formula & system & theory & remark & result \\
\hline
a-HfO$_2$ (6.7 OH/nm²) & dichlorodimethylsilane adsorbed, 1.19 nm² cell & r2SCAN+rVV10 & includes a rearrangement of the surface; one patch of a glass that a learned potential made; the adsorbed molecule has a nearly broken bond & minimum interatomic distance between Si of the adsorbed molecule and O of the substrate surface 1.72 Å; minimum interatomic distance between Cl of the adsorbed molecule and Hf of the substrate surface 2.81 Å; minimum interatomic distance between Cl of the adsorbed molecule and H of the substrate surface 2.15 Å; relative lengthening of the molecule's most elongated Si-Cl bond upon adsorption 21 %; Bader net charge of the adsorbate 0.07 e \\
(101) surface of α-cristobalite SiO$_2$ at a coverage of 4.9 OCH$_3$ nm⁻² & reaction OMe* + MoCl5 → Cl* + MoCl4(OMe), 1.63 nm² cell & rev-vdW-DF2//r2SCAN+rVV10 & r2SCAN+rVV10 missed its lab check on barriers; an approximate top, which may be no true saddle & barrier height measured from the adsorbed state 1.19 eV; E$_{TS}$ relative to the separated reactants 0.58 eV \\
bare Ru(0001) & bis(ethylcyclopentadienyl)ruthenium adsorbed on a full inhibitor layer of phenol (bound by phenol → C6H5O* + ½ H2; 2.5 per nm²), 1.57 nm² cell & rev-vdW-DF2//r2SCAN+rVV10 & not checked against measurements & ΔE$_{ads}$ for the molecularly adsorbed state (negative = stable) -0.83 eV \\
hydroxylated rutile SnO$_2$ (110) slab with 4.7 terminal OH/nm² and 4.7 bridging OH/nm² & reaction O-H* + MoO2Cl2 → O-MoO2Cl* + HCl, 1.29 nm² cell, gas at 10 Pa & transition-state theory on rev-vdW-DF2//r2SCAN+rVV10 & this method missed its lab check on sticking probabilities; sensitive to the slab's thickness & activation energy of the reaction from the adsorbed state, from the local Arrhenius slope at 250 °C 0.59 eV; lg(k/s⁻¹) for the reaction starting from the adsorbed state, 250 °C 7.7; log10(k$_{rev}$/s⁻¹) at 250 °C 9.8; log10 γ (γ = reaction probability per collision) at 250 °C -4.4 \\
clean Cu(111) & reaction [C6H6N]* + Si(NCO)4 → NCO* + [C6H6N]Si(NCO)3 at a full inhibitor layer of aniline (bound by aniline → C6H6N* + ½ H2; 5.4 per nm²), 1.48 nm² cell, gas at 10 Pa & transition-state theory on r2SCAN+rVV10 & not checked against measurements; a higher saddle may lie on the way; a surface atom is drawn up, over an unknown barrier; an unconfirmed saddle; the separated products may be too high; with estimated vibrations & log10 of the site-normalized net reaction rate in s⁻¹ at 150 °C, with competing channels neglected -23.2; log10 of the site-normalized net reaction rate in s⁻¹ at 250 °C, with competing channels neglected -19.2; log10 of the site-normalized net reaction rate in s⁻¹ at 350 °C, with competing channels neglected -16.4 \\
TiN(111) with F adsorbed at full coverage in the would-be N positions of the next layer & tetrakis(ethylmethylamido)hafnium adsorbed, 0.93 nm² cell & r2SCAN+rVV10 & crowded by its periodic images & minimum interatomic distance between H of the adsorbed molecule and Ti of the substrate surface 3.17 Å; Bader net charge of the adsorbate 0.07 e \\
bare Ru(0001) versus α-cristobalite SiO2(101) with 4.9 Cl per nm² & initial uptake of RuO4 with no inhibitor, precursor at 10 Pa & transition-state theory on rev-vdW-DF2//r2SCAN+rVV10 (no better than guessing on published processes) & this method missed its lab check on sticking probabilities; first steps on ideal surfaces, not a film's selectivity; the limits are for a further step that takes 1 s or no time; this approach missed its lab check on selectivity; uptake on Ru(0001) may be too high & lower limit of log10 of the uptake rate on Ru(0001) over that on chlorinated cristobalite (150 °C) 17.2; lower limit of log10 of the uptake rate on Ru(0001) over that on chlorinated cristobalite (250 °C) 14.6; lower limit of log10 of the uptake rate on Ru(0001) over that on chlorinated cristobalite (350 °C) 12.9; upper limit of log10 of the uptake rate on Ru(0001) over that on chlorinated cristobalite (150 °C) 21.2; upper limit of log10 of the uptake rate on Ru(0001) over that on chlorinated cristobalite (250 °C) 20.2; upper limit of log10 of the uptake rate on Ru(0001) over that on chlorinated cristobalite (350 °C) 19.6 \\
clean W(110) & reaction W(CO)6 → W(CO)5* + CO* at a full inhibitor layer of butanethiol (bound by BuSH → C4H9S* + ½ H2; 6.1 per nm²), 1.48 nm² cell, gas at 10 Pa & transition-state theory on rev-vdW-DF2//r2SCAN+rVV10 & not checked against measurements; from a constrained structure, not a true saddle; other bonds change too; the final products' energy is unknown; the inhibitors move aside, over an unknown barrier; the top may be a constrained point on the way into the layer; with estimated vibrations & log10 of the site-normalized net reaction rate in s⁻¹ at 150 °C, with competing channels neglected -69.9; log10 of the site-normalized net reaction rate in s⁻¹ at 250 °C, with competing channels neglected -57.3; log10 of the site-normalized net reaction rate in s⁻¹ at 350 °C, with competing channels neglected -48.6 \\
amorphous MoO3 with 4.1 OH per nm² (a model of molybdenum's native oxide) & reaction MoCl5 → MoCl4* + Cl* at a full inhibitor layer of bis(dimethylamino)dimethylsilane (bound by SiMe2(NMe2)2 + H* → SiC4H12N* + C2H7N; 2.0 per nm²), less one molecule per cell,, 1.46 nm² cell & r2SCAN+rVV10 & not checked against measurements; one patch of a glass that a learned potential made; the reference layer relaxed to a lower form; the top may be a constrained point on the way into the layer & E$_{TS}$ relative to the separated reactants -0.65 eV; barrier height measured from the adsorbed state 0.79 eV; TS energy on the inhibited surface relative to that on the uninhibited surface, each at its best site 0.12 eV \\
amorphous Al$_2$O$_3$ at 7.2 OH per nm² with surface O-MoO$_2$Br* formed via O-H* + MoO$_2$Br$_2$ → O-MoO$_2$Br* + HBr & reaction MoO2Br* + H2 → MoHO2* + HBr, 1.11 nm² cell & r2SCAN+rVV10 & one patch of a glass that a learned potential made; the slab has a lower form & newly formed Mo-H bond length in the product 1.72 Å \\
OH-covered wurtzite CoO(0001) (5.7 bridging OH/nm²) as a model for the native oxide on Co & reaction [C2H5O]* + Hf(NMe2)4 → NMe2* + [C2H5O]Hf(NMe2)3 (Hf(NMe2)4 = tetrakis(dimethylamido)hafnium) at a full inhibitor layer of ethanol (bound by EtOH + OH* → C2H5O* + H2O; 5.7 per nm²), less one molecule per cell,, 1.40 nm² cell, gas at 10 Pa & transition-state theory on HSE06-D3(BJ)//r2SCAN+rVV10 & not checked against measurements; from a constrained structure, not a true saddle; with estimated vibrations & activation energy of the reaction from the adsorbed state, from the local Arrhenius slope at 250 °C 1.15 eV; lg(k/s⁻¹) for the reaction starting from the adsorbed state, 250 °C -1.2; log10 γ (γ = reaction probability per collision) at 250 °C -14.4 \\
Cu$_2$O(100) with a bridging-OH density of 5.6 nm⁻² (copper native-oxide model), holding the O-WF$_5$* left when WF$_6$ reacts with O-H* and releases HF & H2 adsorbed, 1.43 nm² cell, gas at 10 Pa & transition-state theory on rev-vdW-DF2//r2SCAN+rVV10 & not checked against measurements & lg θ$_{eq}$ for molecular adsorption at 250 °C, with no reactions considered -7.9 \\
Si$_{0.5}$Ge$_{0.5}$(100):OH,H with OH on Si and H on Ge in each dimer, alternating sides along the row & HfCl4 adsorbed, 1.22 nm² cell & r2SCAN+rVV10 & one random arrangement of the alloy & minimum interatomic distance between Hf of the adsorbed molecule and O of the substrate surface 2.26 Å; minimum interatomic distance between Cl of the adsorbed molecule and H of the substrate surface 2.32 Å \\
amorphous WO3 with 4.1 OH per nm² (a model of tungsten's native oxide) & reaction Mo(PhEt)2 → C16H19Mo* + H* (by C-H scission; Mo(PhEt)2 = bis(ethylbenzene)molybdenum), 1.46 nm² cell & rev-vdW-DF2//r2SCAN+rVV10 & r2SCAN+rVV10 missed its lab check on barriers; a lower path may exist; one patch of a glass that a learned potential made & E$_{TS}$ relative to the separated reactants 1.82 eV \\